{"compound": "La3Ti2Ge4N11", "space_group": "P4", "method": "DFT-r2SCAN", "density [g/cm³]": 5.45, "energy above competing phases [meV/atom]": 20, "cohesive energy [eV/atom]": 5.48}
{"compound": "HfSn2O6 (100)", "space_group": "Pnnm", "method": "DFT-r2SCAN", "surface energy [J/m2]": 1.44}